Task: estimate the HSE result for a Cd dopant on a C site in 4H-SiC (2b site (1/3, 2/3, 0.44)) (remark: further charges may be stable).
Answer: (−1/0) level relative to the valence band maximum 2.62 eV, (−1/0) level's depth below the conduction band minimum 0.52 eV, (−2/−1) level relative to the valence band maximum 3.04 eV and (−2/−1) level's depth below the conduction band minimum 0.10 eV

Q: What does HSE give for a Li dopant on a Mg site in orthorhombic Cu2MgSiSe2S2 (Fmm2, no. 42)?
A: The (−1/0) level relative to the valence band maximum is 0.14 eV and the (−1/0) level's depth below the conduction band minimum is 2.27 eV.

Task: estimate the r2SCAN with HSE06 band edges result for a S dopant on a N site in triclinic Mg4ZrN4 (P-1, no. 2) (on the 2i (0.35, 0.34, 0.49) site).
Answer: (0/+1) level relative to the valence band maximum 2.38 eV and (0/+1) level's depth below the conduction band minimum 0.03 eV

Q: What does PBE0 give for a Sc dopant on a Mg site in cubic MgO (Fm-3m, no. 225)?
A: The (0/+1) level relative to the valence band maximum is 6.65 eV.

Task: estimate the r²SCAN result for a Sc dopant on a Zr site next to a Mg dopant on a Zr site in baddeleyite (ZrO2).
Answer: (−3/−1) level relative to the valence band maximum 0.83 eV

Task: estimate the HSE result for a Cr dopant on a Sc site in ScAlO3 perovskite.
Answer: (+1/+2) level relative to the valence band maximum 0.23 eV, (+1/+2) level's depth below the conduction band minimum 6.34 eV, (0/+1) level relative to the valence band maximum 1.11 eV, (0/+1) level's depth below the conduction band minimum 5.46 eV, (−1/0) level relative to the valence band maximum 4.00 eV and (−1/0) level's depth below the conduction band minimum 2.57 eV

Q: What does HSE give for a vanadium-on-Sn antisite in monoclinic SrSnV2O8 (C2/c, no. 15)?
A: The (0/+1) level relative to the valence band maximum is 1.78 eV, the (0/+1) level's depth below the conduction band minimum is 3.08 eV, the (−1/0) level relative to the valence band maximum is 3.08 eV and the (−1/0) level's depth below the conduction band minimum is 1.77 eV.

Q: What does PBE0 give for a Cu interstitial next to a C dopant on an O site in sapphire (Al2O3) (remark: C_O–Cu_i(+5) can rearrange into a lower defect; C_O–Cu_i(+5) may not be converged; C_O–Cu_i(+4) may not be converged; the host may rearrange around C_O–Cu_i(+5); a level of C_O–Cu_i may be missing)?
A: The (+4/+5) level relative to the valence band maximum is 1.53 eV.

Q: What does DD-RSH-CAM give for Mo on As's site in NbO(AsO4) (P4/n) (remark: further charges may be stable)?
A: The (0/+1) level relative to the valence band maximum is 4.53 eV and the (0/+1) level's depth below the conduction band minimum is 1.80 eV.

Task: estimate the DD-RSH-CAM result for a Bi vacancy defect in tetragonal Zr2Pt2GaBi (I-42d, no. 122).
Answer: (−3/−2) level relative to the valence band maximum 1.05 eV and (−3/−2) level's depth below the conduction band minimum 0.01 eV

Task: estimate the HSE result for a Ga-on-Cd antisite in rhombohedral CdGa4P4S (R3m, no. 160).
Answer: (−1/+1) level relative to the valence band maximum 2.07 eV and (−1/+1) level's depth below the conduction band minimum 0.29 eV

Task: estimate the r²SCAN result for F on O's site next to Sn on Ga's site in β-Ga2O3 (C2/m).
Answer: (0/+2) level relative to the valence band maximum 2.91 eV

Q: What does DD-RSH-CAM give for a S vacancy defect in monoclinic IrSiS (P2_1/c, no. 14)?
A: The (−2/−1) level relative to the valence band maximum is 1.31 eV and the (−2/−1) level's depth below the conduction band minimum is 0.31 eV.

Q: What does DD-RSH-CAM give for a H interstitial in HT-clinoenstatite MgSiO3?
A: The (−1/+1) level relative to the valence band maximum is 6.44 eV and the (−1/+1) level's depth below the conduction band minimum is 2.64 eV.

Q: What does HSE give for a Mg dopant on a Cu site in tetragonal CuGa3As2Se2 (P-4m2, no. 115)?
A: The (0/+1) level relative to the valence band maximum is 0.97 eV and the (0/+1) level's depth below the conduction band minimum is 0.00 eV.

Q: What does HSE give for O vacancy in La3YO6 (Ia-3) (remark: further charges may be stable)?
A: The (+1/+2) level relative to the valence band maximum is 2.92 eV, the (+1/+2) level's depth below the conduction band minimum is 1.61 eV, the (0/+1) level relative to the valence band maximum is 3.99 eV and the (0/+1) level's depth below the conduction band minimum is 0.54 eV.

Task: estimate the r2SCAN+rVV10 with HSE06 band edges result for a Br dopant on a Se site in triclinic DyPSe3S (P-1, no. 2) (on the 2i (0.43, 0.26, 0.38) site) (remark: 4f levels left out).
Answer: (0/+1) level relative to the valence band maximum 1.17 eV, (0/+1) level's depth below the conduction band minimum 0.95 eV, (−1/0) level relative to the valence band maximum 1.36 eV and (−1/0) level's depth below the conduction band minimum 0.77 eV

Task: estimate the HSE result for a Te-on-Cd antisite in monoclinic Cd2ZnTe3 (Cc, no. 9) (4a (0.0, 0.25, 0.5)) (remark: further charges may be stable).
Answer: (+1/+2) level relative to the valence band maximum 0.16 eV, (+1/+2) level's depth below the conduction band minimum 1.60 eV, (0/+1) level relative to the valence band maximum 0.46 eV, (0/+1) level's depth below the conduction band minimum 1.30 eV, (−2/0) level relative to the valence band maximum 1.49 eV and (−2/0) level's depth below the conduction band minimum 0.27 eV

Q: What does r2SCAN with HSE06 band edges give for Rh vacancy in BaRh2Ge4S6 (Pbca)?
A: The (−3/−2) level relative to the valence band maximum is 1.53 eV and the (−3/−2) level's depth below the conduction band minimum is 0.53 eV.

Q: What does DD-RSH-CAM give for a H interstitial in triclinic Ba2P2TeO9 (P-1, no. 2)?
A: The (−1/+1) level relative to the valence band maximum is 4.82 eV and the (−1/+1) level's depth below the conduction band minimum is 2.27 eV.

Q: What does r2SCAN with HSE06 band edges give for a Pb dopant on a Bi site in monoclinic BaBiBS4 (C2/m, no. 12)?
A: The (−1/+1) level relative to the valence band maximum is 0.90 eV and the (−1/+1) level's depth below the conduction band minimum is 1.89 eV.

Task: estimate the DD-RSH-CAM result for a Ta-on-Ga antisite in monoclinic SrGaTaO5 (C2/c, no. 15) (remark: further charges may be stable).
Answer: (0/+2) level relative to the valence band maximum 5.71 eV and (0/+2) level's depth below the conduction band minimum 1.10 eV

Task: estimate the HSE result for the Sc self-interstitial in monoclinic YSc5N6 (C2/m, no. 12) (remark: further charges may be stable).
Answer: (+2/+3) level relative to the valence band maximum 0.95 eV, (+2/+3) level's depth below the conduction band minimum 0.00 eV, (+1/+2) level relative to the valence band maximum 0.95 eV, (+1/+2) level's depth below the conduction band minimum 0.00 eV, (0/+1) level relative to the valence band maximum 0.95 eV and (0/+1) level's depth below the conduction band minimum 0.00 eV

Task: estimate the HSE result for N on Te's site in Cu2MgSiTeSe3 (Cm).
Answer: (−1/0) level relative to the valence band maximum 0.08 eV and (−1/0) level's depth below the conduction band minimum 1.70 eV